Computed values

At the PET-MAD-S 1.6 (machine-learned potential) level, Pd3PtSr2 in No. 166 shows an elastic tensor component C44 of 31.40 GPa, an isotropic Poisson ratio (VRH) of 0.327, a longitudinal wave speed c_L in a polycrystal of 3.849 km s⁻¹, an isotropic aggregate V_S of 1.953 km s⁻¹ and a Debye temperature from elastic constants of 239.3 K.
According to BLYP, NaKRbAs in No. 186 has an elastic tensor component C44 of 7.98 GPa, an isotropic Poisson ratio (VRH) of 0.247, a longitudinal wave speed c_L in a polycrystal of 2.774 km s⁻¹, an isotropic aggregate V_S of 1.608 km s⁻¹ and a Debye temperature from elastic constants of 158.4 K.
According to PET-OMat-S (machine-learned potential), Al2InMn in No. 139 has an elastic tensor component C44 of 22.13 GPa, an isotropic Poisson ratio (VRH) of 0.348, a longitudinal wave speed c_L in a polycrystal of 4.953 km s⁻¹, an isotropic aggregate V_S of 2.390 km s⁻¹ and a Debye temperature from elastic constants of 316.3 K.
According to PET-OMat-S+D3(BJ) (machine-learned potential), Ba2SCl2 in P-3m1 has an elastic tensor component C44 of 21.96 GPa and an isotropic Poisson ratio (VRH) of 0.316.
According to PET-OMAD-S (machine-learned potential), Sc3GaAl2N6 in P-3m1 has an elastic tensor component C44 of 107.1 GPa, an isotropic Poisson ratio (VRH) of 0.258, a longitudinal wave speed c_L in a polycrystal of 9.079 km s⁻¹, an isotropic aggregate V_S of 5.185 km s⁻¹ and a Debye temperature from elastic constants of 798.4 K.
According to PET-MAD-S 1.6 (machine-learned potential), ordered KLiS0.5Se0.5 in No. 99 has an elastic tensor component C44 of 14.45 GPa, an isotropic Poisson ratio (VRH) of 0.248, a longitudinal wave speed c_L in a polycrystal of 4.448 km s⁻¹, an isotropic aggregate V_S of 2.575 km s⁻¹ and a Debye temperature from elastic constants of 299.4 K.
According to PET-MAD-S 1.6 (machine-learned potential), ordered Sn0.25Ge1.75Pb in No. 156 has an elastic tensor component C44 of 18.66 GPa, an isotropic Poisson ratio (VRH) of 0.305, a longitudinal wave speed c_L in a polycrystal of 3.364 km s⁻¹, an isotropic aggregate V_S of 1.782 km s⁻¹ and a Debye temperature from elastic constants of 190.5 K.
According to PET-OMAD-S (machine-learned potential), Ag2ZnAsS4 in I-42m has an elastic tensor component C44 of 17.28 GPa, an isotropic Poisson ratio (VRH) of 0.450, a longitudinal wave speed c_L in a polycrystal of 4.005 km s⁻¹, an isotropic aggregate V_S of 1.206 km s⁻¹ and a Debye temperature from elastic constants of 147.2 K.
At the PET-OMAD-S (machine-learned potential) level, Ru2NbV3 in No. 123 shows an elastic tensor component C44 of 73.48 GPa, an isotropic Poisson ratio (VRH) of 0.349, a longitudinal wave speed c_L in a polycrystal of 5.902 km s⁻¹, an isotropic aggregate V_S of 2.841 km s⁻¹ and a Debye temperature from elastic constants of 397.0 K.
According to MACE-MPA-0 (machine-learned potential), BaIr2Co in R3m has an elastic tensor component C44 of 12.30 GPa and an isotropic Poisson ratio (VRH) of 0.328.
At the MACE-MPA-0 (machine-learned potential) level, TaSi3CGe3 in No. 160 shows an elastic tensor component C44 of 19.93 GPa, an isotropic Poisson ratio (VRH) of 0.380, a longitudinal wave speed c_L in a polycrystal of 5.063 km s⁻¹, an isotropic aggregate V_S of 2.229 km s⁻¹ and a Debye temperature from elastic constants of 280.8 K.
At the SevenNet-l3i5 (machine-learned potential) level, InGe2Sb in No. 122 shows an elastic tensor component C44 of 7.23 GPa, an isotropic Poisson ratio (VRH) of 0.412, a Vickers hardness (empirical model) of 1.311 GPa, a longitudinal wave speed c_L in a polycrystal of 3.284 km s⁻¹, an isotropic aggregate V_S of 1.271 km s⁻¹ and a Debye temperature from elastic constants of 138.9 K.
At the PET-OMat-S (machine-learned potential) level, Ti2Pt2InSb in I-42d shows an elastic tensor component C44 of 60.26 GPa, an isotropic Poisson ratio (VRH) of 0.324, a longitudinal wave speed c_L in a polycrystal of 4.470 km s⁻¹, an isotropic aggregate V_S of 2.280 km s⁻¹ and a Debye temperature from elastic constants of 279.5 K.
At the PET-OMAD-S (machine-learned potential) level, NiRhMo2 in No. 123 shows an elastic tensor component C44 of 154.8 GPa, an isotropic Poisson ratio (VRH) of 0.295, a longitudinal wave speed c_L in a polycrystal of 6.111 km s⁻¹, an isotropic aggregate V_S of 3.296 km s⁻¹ and a Debye temperature from elastic constants of 459.7 K.
According to SevenNet-0 (machine-learned potential), ZnCaSi2N4 in No. 82 has an elastic tensor component C44 of 101.9 GPa, an isotropic Poisson ratio (VRH) of 0.315, a longitudinal wave speed c_L in a polycrystal of 7.651 km s⁻¹, an isotropic aggregate V_S of 3.973 km s⁻¹ and a Debye temperature from elastic constants of 585.4 K.
At the MACE-MPA-0 (machine-learned potential) level, Al6ZnCa in No. 123 shows an elastic tensor component C44 of 30.34 GPa, an isotropic Poisson ratio (VRH) of 0.304, a longitudinal wave speed c_L in a polycrystal of 5.728 km s⁻¹, an isotropic aggregate V_S of 3.037 km s⁻¹ and a Debye temperature from elastic constants of 374.4 K.
According to MACE-MPA-0 (machine-learned potential), CaYPd4Mg2 in P-6m2 has an elastic tensor component C44 of 30.65 GPa, an isotropic Poisson ratio (VRH) of 0.297, a longitudinal wave speed c_L in a polycrystal of 3.991 km s⁻¹, an isotropic aggregate V_S of 2.145 km s⁻¹ and a Debye temperature from elastic constants of 261.2 K.
According to DFT-LDA, ordered Cs0.5K0.5Br in No. 225 has an elastic tensor component C44 of 6.80 GPa, an isotropic Poisson ratio (VRH) of 0.316, a longitudinal wave speed c_L in a polycrystal of 2.850 km s⁻¹, an isotropic aggregate V_S of 1.478 km s⁻¹ and a Debye temperature from elastic constants of 155.0 K.
At the PET-OMAD-S (machine-learned potential) level, GaAg2Sc in No. 123 shows an elastic tensor component C44 of 14.51 GPa and an isotropic Poisson ratio (VRH) of 0.420.
At the Stillinger-Weber (force field) level, Cd6SeTe5 in No. 146 shows an elastic tensor component C44 of 19.49 GPa, an isotropic Poisson ratio (VRH) of 0.292, a longitudinal wave speed c_L in a polycrystal of 3.523 km s⁻¹, an isotropic aggregate V_S of 1.908 km s⁻¹ and a Debye temperature from elastic constants of 197.9 K.
At the MACE-MPA-0 (machine-learned potential) level, Hf2GaO in R3m (remark: doubtful: it relaxed to a cell whose proportions differ from the given one's by over 8%) shows an elastic tensor component C44 of 81.71 GPa, an isotropic Poisson ratio (VRH) of 0.331, a longitudinal wave speed c_L in a polycrystal of 4.194 km s⁻¹, an isotropic aggregate V_S of 2.108 km s⁻¹ and a Debye temperature from elastic constants of 280.7 K.
At the DFT (PBEsol) level, SnCdPb2Se4 in No. 166 shows an elastic tensor component C44 of 32.68 GPa, an isotropic Poisson ratio (VRH) of 0.314, a longitudinal wave speed c_L in a polycrystal of 3.468 km s⁻¹, an isotropic aggregate V_S of 1.806 km s⁻¹ and a Debye temperature from elastic constants of 202.3 K.
At the PET-OMat-S (machine-learned potential) level, SnPt8 in No. 139 shows an elastic tensor component C44 of 55.33 GPa, an isotropic Poisson ratio (VRH) of 0.419, a longitudinal wave speed c_L in a polycrystal of 3.750 km s⁻¹, an isotropic aggregate V_S of 1.399 km s⁻¹ and a Debye temperature from elastic constants of 187.4 K.
According to DFT (PBEsol), SnNaSb in No. 160 has an elastic tensor component C44 of 10.57 GPa, an isotropic Poisson ratio (VRH) of 0.280, a longitudinal wave speed c_L in a polycrystal of 3.001 km s⁻¹, an isotropic aggregate V_S of 1.660 km s⁻¹ and a Debye temperature from elastic constants of 174.6 K.
At the PET-OMAD-S (machine-learned potential) level, RhYH6 in No. 166 shows an elastic tensor component C44 of 44.43 GPa, an isotropic Poisson ratio (VRH) of 0.202, a longitudinal wave speed c_L in a polycrystal of 5.849 km s⁻¹, an isotropic aggregate V_S of 3.576 km s⁻¹ and a Debye temperature from elastic constants of 590.8 K.
According to PET-OMat-S (machine-learned potential), V6CN5 in P-3m1 has an elastic tensor component C44 of 167.7 GPa, an isotropic Poisson ratio (VRH) of 0.286, a longitudinal wave speed c_L in a polycrystal of 8.876 km s⁻¹, an isotropic aggregate V_S of 4.862 km s⁻¹ and a Debye temperature from elastic constants of 780.9 K.
At the DFT (PBEsol) level, antifluorite Rh2As shows an elastic tensor component C44 of 59.84 GPa, an isotropic Poisson ratio (VRH) of 0.334, a longitudinal wave speed c_L in a polycrystal of 5.665 km s⁻¹, an isotropic aggregate V_S of 2.831 km s⁻¹ and a Debye temperature from elastic constants of 381.9 K.
According to PET-OMAD-S (machine-learned potential), AlNaSe2 in No. 122 has an elastic tensor component C44 of 17.29 GPa, an isotropic Poisson ratio (VRH) of 0.331, a longitudinal wave speed c_L in a polycrystal of 3.620 km s⁻¹, an isotropic aggregate V_S of 1.821 km s⁻¹ and a Debye temperature from elastic constants of 205.7 K.
At the GFN1-xTB (tight binding) level, GaAl4P5 in I-4 shows an elastic tensor component C44 of 46.10 GPa, an isotropic Poisson ratio (VRH) of 0.262, a Vickers hardness (empirical model) of 5.468 GPa, a longitudinal wave speed c_L in a polycrystal of 6.631 km s⁻¹, an isotropic aggregate V_S of 3.765 km s⁻¹ and a Debye temperature from elastic constants of 447.4 K.
According to PET-OMAD-S (machine-learned potential), VYS4 in No. 141 has an elastic tensor component C44 of 19.53 GPa, an isotropic Poisson ratio (VRH) of 0.361, a longitudinal wave speed c_L in a polycrystal of 5.044 km s⁻¹, an isotropic aggregate V_S of 2.349 km s⁻¹ and a Debye temperature from elastic constants of 275.6 K.
At the SevenNet-0 (machine-learned potential) level, Sr2CaAl3 in P4/mmm shows an elastic tensor component C44 of 18.14 GPa and an isotropic Poisson ratio (VRH) of 0.362.
According to MACE-MPA-0 (machine-learned potential), CoAuTa in No. 194 has an elastic tensor component C44 of 59.83 GPa, an isotropic Poisson ratio (VRH) of 0.373, a longitudinal wave speed c_L in a polycrystal of 4.433 km s⁻¹, an isotropic aggregate V_S of 1.995 km s⁻¹ and a Debye temperature from elastic constants of 270.7 K.